MgZnO2 (Pmc21, #26), lead atom occupying a magnesium lattice site, ordered alloy | HSE06 | d_min(Pb–O), q = +2 2.05 Å | off-centre displacement of the Pb atom at charge +2 0.06 Å | d_min(Pb–O), q = +1 2.17 Å | off-centre displacement of the Pb atom at charge +1 0.03 Å | d_min(Pb–O), q = 0 2.26 Å | off-centre displacement of the Pb atom at charge 0 0.18 Å